First-principles data

Formula; Space group; Case; Theory; Calculated E_gap [eV]
AgAsBrGa(010) surface; No. 9; t_film = 12.5 Å; WC; 0.8
BSb; No. 216; -; B3LYP; 1.9